Calculated properties

Zr2MnGeSi3 (Cmcm) was studied in PBE, where its V/N equals 16.5 A^3/atom.
Within HSE06@PBE, LiGeNbO5 (Pnma) (-1.5% uniaxial strain along [100]) is found to have a theoretical Eg^dir of 5.635 eV.
Within MACE-MPA-0+D3(BJ) (machine-learned potential), Sr2ZrTiO6 (P4mm) is found to have an enthalpy of formation of -3.39 eV/atom.
CsRbMnHgF6 (P4/nmm) was studied in r2SCAN, where its highest spin moment of any atom equals 2.617 μ_B.
Within LDA, AlB4N5 (Cm) (at 12 GPa) is found to have a theoretical Eg^dir of 2.202 eV.
Within vdW-DF-cx, a nanosheet of CoNiBr4 is found to have a highest spin moment of any atom of 2.412 μ_B.
Ni2HgSn (P-3m1) was studied in PBE, where its electronic DOS in a window of about ±0.4 eV centered on the Fermi energy equals 0.625 states/eV per atom.
Within PBEsol, GaAl2As3 (P3m1) (+2.4% biaxial strain in the (0001) plane, other dimensions held) is found to have an energy difference ΔE with respect to the unstrained lattice of 13.79 meV per atom and an avg. in-plane stress (+ = tension) of 3.835 GPa.
Within PBE, a nanosheet of vanadium(III) oxybromide (+4% uniaxial strain along a shortest lattice vector, other dimensions held) is found to have a vacuum work function of 5.09 eV.
Ag2CuSn (P3m1) (at 8 GPa) was studied in PBEsol, where its V/N equals 16.4 A^3/atom.
Within PET-OMat-S (machine-learned potential), CdHgSe2 (P3m1) (+0.75% uniaxial strain along [1-100]) (remark: without LO-TO splitting) is found to have a highest-frequency Γ mode without LO–TO splitting of 168 1/cm.
ordered Sc0.5In0.5N (P-3m1) (+1.2% uniaxial strain along [0001]) was studied in PBE (remark: doubtful), where its average ε∞ equals 10.40 and its n_avg (long-wavelength limit, mean over directions) equals 3.225.
Mg2CdO3 (P-3m1) (on the lattice of Mg2ZnO3) was studied in PBEsol, where its mean nearest-neighbour distance equals 2.078 Å and its average of the 6 shortest interatomic distances from the Cd site equals 2.256 Å.
manganese(II) bromide (C2/m) was studied in SCAN, where its highest spin moment of any atom equals 4.402 μ_B. Experimentally, MnBr2 (CdI2 type, P-3m1) has an ordered moment of 5 μB (for Mn).
Within LDA, titanium orthosilicate (Imm2) (at 7.5 GPa) (remark: doubtful) is found to have a hole effective mass mh* harmonically averaged over directions of 1.661 m0.
NbWZr2Se8 (P3m1) (at 6 GPa) was studied in GFN1-xTB (tight binding), where its electronic DOS in a window of about ±0.4 eV centered on the Fermi energy equals 0.642 states/eV per atom.
Within PBEsol, RuWCN (P63mc) is found to have an enthalpy of formation of 0.18 eV/atom.
Within PBEsol, LaYCo4Cu4As4 (Pm) is found to have a ρ of 8.361 g/cm³, a mean nearest-neighbour distance of 2.460 Å, an a-axis lattice constant of 7.256 Å, a unit-cell edge length b of 3.761 Å, a c-axis lattice parameter of 7.404 Å and a β (conventional cell) of 90.55 deg.
InGa3SeS3 (P3m1) (+1.6% biaxial strain in the (0001) plane) was studied in HSE06@PBE, where its theoretical band-gap energy equals 1.54 eV.
Within PBE, ordered GaSb0.75As0.25 (Cm) (-1% biaxial strain in the (001) plane) is found to have a V/N of 28.0 A^3/atom.
Within PBE, ordered MgSe0.4Te0.6 (C2/m) (+2.25% shear strain between [100] and [010]) (remark: without LO-TO splitting) is found to have a highest-frequency Γ mode without LO–TO splitting of 221 1/cm.
ScBAl2N4 (Pm) was studied in PBEsol, where its average of the 4 shortest interatomic distances from the B site equals 1.665 Å.
MoW3S6Se2 (Cm) (+1.6% uniaxial strain along [001]) was studied in r2SCAN (remark: doubtful), where its conduction-band effective mass equals 0.54 m0.
Ba2ZrSnO6 (P4/mmm) was studied in PBEsol, where its V/N equals 14.3 A^3/atom.
Within r2SCAN, calcite-type gallium borate (R-3c) is found to have an enthalpy of formation of -2.34 eV/atom.
Cs2AgScCl6 (P4/mmm) was studied in PBEsol, where its V/N equals 28.3 A^3/atom.
Within PBEsol, ordered PdGe0.4Si0.6 (C2/m) (remark: without LO-TO splitting) is found to have a highest-frequency Γ mode without LO–TO splitting of 382 1/cm.
Within PET-MAD-S 1.6 (machine-learned potential), a sheet of Mo4SSeTe6 (+3% biaxial strain in its plane) is found to have an energy difference ΔE with respect to the unstrained lattice of 17.44 meV per atom and an avg. in-plane σ2D (tension > 0) of 4.881 N/m.
Within optB88-vdW, W3PtS2Se6 (P3m1) (+6.75% shear strain between [1-100] and [0001]) is found to have an electronic DOS in a window of about ±0.4 eV centered on the Fermi energy of 0.233 states/eV per atom.
Ga3AlN2As2 (P3m1) (on the lattice of Ga3AlN2P2) was studied in PBEsol, where its theoretical band-gap energy equals 0.00 eV.
WCr2N3 (P-6m2) was studied in PET-OMat-S (machine-learned potential) (remark: without LO-TO splitting), where its highest-frequency Γ mode without LO–TO splitting equals 540 1/cm.
Within PBE, PtCuAl4 (P4/mmm) (remark: doubtful: it includes the strain energy of another functional's geometry) is found to have an enthalpy of formation of -0.32 eV/atom.